DFT results

the gas-phase dissociative electron attachment e⁻ + SiH2(OMe)2 → SiH(OMe)2 + H⁻ / B2GP-PLYP-D3(BJ)//ωB97X-D3(BJ) (remark: not checked against measurements) / E$_{th}$ (thermochemical, 0 K): 3.43 eV
TaC (Fm-3m), dissolved Li, rich limits set by the pure elements or spontaneous vacancies, ignoring other compounds / optB86b-vdW on r2SCAN geometries (remark: the same calculation in r2SCAN missed its lab check; may not be converged with the cell's size; this route is in doubt) / equilibrium E$_{a}$ for Ta-vacancy-assisted diffusion from the ground-state site, Ta-rich: 8.01 eV / activation energy for Ta-vacancy-mediated diffusion at equilibrium under C-rich conditions, referenced to the most stable site: 7.41 eV
H$_{2}$S on substrate-free graphene, adsorbed without dissociation, 0.77/nm² / RPA@PBEsol//r2SCAN+rVV10 / adsorbate binding energy E$_{b}$ (more negative = stronger binding): -0.15 eV
SiH$_{4}$ on the bare GaN(10$\bar{1}$0) surface, coverage 1.01 per nm², reacted: split into SiH3 (on N) and H (on Ga), 1 Si-H bond opened / r2SCAN+rVV10 (remark: not checked against measurements; other products may be lower) / reactive adsorption energy from the gas (negative if exothermic): -2.53 eV